Simulation summary

With DFT-LDA, we obtain for Cs2GeCl5I [I4mm, tetragonal] a directionally averaged hole effective mass (harmonic mean) of 1.042 m0.

Calculations on a neutral Al vacancy (site 1 of 5) in InAl7N8 [Cm] (32-atom cell) with r²SCAN yield a net magnetic moment of the simulation cell (spin only) of 3 μB and a maximum local spin moment of 0.602 μB.

Calculations on the (100) surface plane of LaRuNiGa2 intermetallic [P4/nmm, tetragonal] (8.7 Å slab) with r2SCAN+rVV10 (remark: doubtful) yield a density of states within about 0.2 eV of the Fermi energy of 0.525 states/eV per atom.

Calculations on AuIn2SnBi intermetallic [P3m1, trigonal] with SevenNet-l3i5 (machine-learned potential) yield a C11 of 50.84 GPa, a C12 of 43.43 GPa, a C13 of 44.49 GPa, a C33 of 59.85 GPa and a C44 of 0.39 GPa.

With GGA-PBEsol, we obtain for the (11-20) surface of MgTi2C [R-3m] (4.6 Å film) an E_vac − EF of 3.41 eV.

Calculations on the (010) surface plane of titanium tungsten niobium oxide (TiW2NbO8) [Imm2, orthorhombic] (3.4 Å slab) with r²SCAN (remark: doubtful) yield a density of states within about 0.2 eV of the Fermi energy of 0.395 states/eV per atom.

With HSEsol, we obtain for a (100)-oriented Ac2SrS2H4 surface [I4/mmm, tetragonal] (8.3 Å slab) a calculated band gap Eg of 2.37 eV.

Calculations on the neutral lanthanum vacancy (3-fold site) in lanthanum iridium antimonide (La5Ir2Sb) [Fmmm, orthorhombic] (32-atom simulation cell, with respect to the elemental phases) with HSE (remark: doubtful: it includes the strain energy of another functional's geometry) yield an E_f of 1.72 eV.

With r²SCAN, we obtain for the (11-20) surface plane of thallium manganese tin chloride (Tl2MnSnCl6) [R-3, rhombohedral] (7.4 Å slab) (remark: not the ground state) an IP of 6.63 eV.

With r²SCAN, we obtain for Mg6Ir2Ag intermetallic [P-3m1, trigonal] a unit-cell parameter a of 4.558 angstrom, a cell parameter along the c axis of 8.493 angstrom, a density ρ of 6.935 g/cm3, an average nearest-neighbor distance of 2.685 angstrom and a shortest interatomic distance of 2.603 angstrom.

With PET-OMat-S (machine-learned potential), we obtain for antimony replacing aluminum in rhombohedral AlBiO3 (sublattice concentration 1/8) an energy of substitution of 6.58 eV.

Calculations on O substituting for F in MnTiF6 [Fm-3m] (1 in 24) with DFT-LDA (remark: doubtful: it includes the strain energy of another functional's geometry) yield an energy of substitution of 1.14 eV.

With rev-vdW-DF2, we obtain for antimony replacing tellurium in KTeOF3 [P21, monoclinic] (sublattice concentration 1/4) a calculated largest Eg near the Fermi energy of 2.831 eV and a calculated E_LUMO − E_HOMO of 0.613 eV.

With BEEF-vdW, we obtain for Zr2Ti2Nb2Ni9 intermetallic [P1, triclinic] (remark: doubtful: it includes the strain energy of another functional's geometry) a ΔE_mix vs. Cm Ti2Nb4Ni9 and Cm Zr4Ti2Ni9 of 5.797 meV/atom.

Calculations on the (110) surface plane of titanium palladium gallium antimonide (Ti2Pd2GaSb) [I-42d, tetragonal] (6.4 Å slab) with GGA-PBEsol yield an average nearest-neighbor distance of 2.527 angstrom, a z_max − z_min of the slab's atomic positions of 4.701 angstrom and a shortest interatomic distance of 2.473 angstrom.

Calculations on ordered RbPt2Se1.5S1.5 [P1, triclinic] with GGA-PBEsol yield a ΔE_mix vs. R-3m RbPt2Se3 and R-3m RbPt2S3 of 2.811 meV/atom.

With r²SCAN, we obtain for Hf5Mn4Fe [P4/mmm] an atomic volume of 17.4 Å³/atom.

With r2SCAN+rVV10, we obtain for the (11-20) surface plane of kotulskite (PdTe) (12.5 Å slab) an E_vac − EF of 4.83 eV.

Calculations on the (001) surface plane of Pd8AuZn2 intermetallic [C2/m, monoclinic] (5.9 Å slab) with HSE12 yield an E_vac − EF of 4.69 eV.

Calculations on phosphorus replacing tellurium in lanthanum bismuth telluride (La2BiTe) [R-3m, rhombohedral] (sublattice concentration 1/7) with r²SCAN yield a density of states within about 0.4 eV of the Fermi energy of 0.444 states/eV per atom.

With DFT-LDA, we obtain for ordered Zr0.5Ti1.5CoNiGe2 [Pm, monoclinic] (remark: doubtful: it includes the strain energy of another functional's geometry) a ΔE_mix vs. Pmc21 Zr2CoNiGe2 and Pmc21 Ti2CoNiGe2 of 11.25 meV/atom.

Calculations on a (110)-oriented NbZr2CN2 surface [I4/mmm, tetragonal] (9.0 Å slab) with GGA-PBEsol yield a density of states within about 0.2 eV of the Fermi energy of 0.390 states/eV per atom.

With r²SCAN, we obtain for sulfur replacing nitrogen (5-fold site) in barium calcium cobalt nitride (BaCaCoN2) [C2/m, monoclinic] (x_S = 25%) a density of states within about 0.4 eV of the Fermi energy of 0.329 states/eV per atom, a spin polarisation of the electronic states near the Fermi level of -23.08 %, a net magnetic moment of the simulation cell (spin only) of 2.872 μB and a maximum local spin moment of 1.087 μB.

With r²SCAN, we obtain for La4Ga2Al intermetallic [R-3m, rhombohedral] a unit-cell parameter a of 5.281 angstrom, a cell parameter along the c axis of 25.75 angstrom, a density ρ of 5.783 g/cm3, an average nearest-neighbor distance of 3.170 angstrom and a shortest interatomic distance of 3.136 angstrom.